Simulation summary

DFT (r2SCAN) run on amorphous In-Ga-Zn-O (In:Ga:Zn = 5:1:3), Zn atom (neighbours O at 1.94, 2.01 and 2.14 Å; nearest metal Ga at 2.87 Å; 2.02 Å from the defect) with the most spin in its sphere at an O vacancy (charge +1; the missing O was bonded to 2 In and 2 Zn; nearest metals Zn at 2.0 Å, Zn at 2.0 Å, In at 2.5 Å, In at 2.7 Å and Zn at 2.8 Å) (remark: a learned potential made the glass; it may ionize in a larger cell; this form is never the stable one in HSE06) finished: s-projected atomic spin population (PAW sphere) = 0.080 electrons, atomic p spin population (PAW sphere) = 0.050 electrons, l = 2 spin population in the atom's PAW augmentation sphere = -0.002 electrons
r2SCAN+rVV10 run on a 5-layer stack of WSe2 in AbA BaB AcA BaB AbA stacking, sites lettered from the bottom, anions in capitals (remark: not checked against measurements) finished: valence band maximum at the Γ point with respect to the top-surface vacuum level = -5.047 eV, share of the VBM partial charge density in layer 1 from the bottom = 4 %, share of the VBM partial charge density in layer 2 from the bottom = 24 %, share of the VBM partial charge density in layer 3 from the bottom = 42 %, share of the VBM partial charge density in layer 4 from the bottom = 24 %, share of the VBM partial charge density in layer 5 from the bottom = 4 %
G0W0@r2SCAN + r2SCAN relaxation energies run on YAl3N4 in Cm, interstitial Ru, an ordered alloy (remark: a lower state may be missing; less sure for a partly filled d or f shell; an unsure finite-size correction; the host's gap may be too narrow; the guest may have taken a host atom's site; not converged with the cell's size; not checked against measurements) finished: ε(+2/+4) − Ev = 1.04 eV
transition-state theory on rev-vdW-DF2//r2SCAN+rVV10 run on clean Ru(0001), reaction MoO2Cl2 → MoOCl2* + O* at a full inhibitor layer of butanethiol (bound by BuSH → C4H9S* + ½ H2; 5.7 per nm²), surface cell area 1.57 nm², p = 10 Pa (remark: not checked against measurements; from a constrained structure, not a true saddle; the inhibitors move aside, over an unknown barrier; the top may be a constrained point on the way into the layer; with estimated vibrations) finished: Arrhenius activation energy at 400 °C, relative to the adsorbed state = 2.08 eV, log10(k/s⁻¹) from the adsorbed state at 400 °C = -3.0, log10 of the backward rate constant (s⁻¹) at 400 °C = -2.0, log10(forward TOF / s⁻¹) at 400 °C, without the back reaction = -12.1
rev-vdW-DF2//r2SCAN+rVV10 run on clean W(110), reaction Mo(NMe2)4 → Mo(NMe2)3* + NMe2* (Mo(NMe2)4 = tetrakis(dimethylamido)molybdenum) at a full inhibitor layer of acetylacetone (enol) (bound by Hacac → C5H7O2* + ½ H2; 2.7 per nm²), less one molecule per cell,, 1.48 nm² surface unit cell (remark: not checked against measurements; from a constrained structure, not a true saddle; the top may be a constrained point on the way into the layer) finished: ETS − E(separated reactants) = 0.56 eV, ETS(inhibited) − ETS(uninhibited), each at its best site = 4.80 eV
DFT (r2SCAN) run on interstitial O in a stack of monoclinic HfO2(010) between TiN(001) electrodes with 3.7 extra O per nm², host: monoclinic HfO2, distance from electrode surface plane: 10.4 Å at interface 1, defects per unit area: 9.4×10¹³ cm⁻² (remark: one site in one model; the defect moves or rebonds away from this site) finished: defect charge state with EF aligned to the electrode Fermi level = -2 e, defect-to-electrode electron transfer (Bader charge analysis) = -0.84, Bader charge of the O atom = -1.31 e, d(O–Hf), shortest bond of the O atom = 2.02 Å
ωB97M-V/SMD//B3LYP-D4 run on wet-etch step in which aqueous OH⁻ breaks the Si-Ge bond of the SiGe cluster model Si(GeH3)2(OH)-GeH3, 3 additional explicit H₂O, etchant at 1 mol L⁻¹, associative reaction path (remark: this method missed its lab check) finished: relative Gibbs energy of the post-reaction complex (25 °C, separated reactants as zero) = -83.4 kJ mol⁻¹
CCSD(T)//PBE0-D3(BJ) run on the gas-phase reaction SiHMe3 + NH3 → SiHMe2(NH2) + CH4 finished: reaction enthalpy ΔHr at T = 298 K = -56.4 kJ mol⁻¹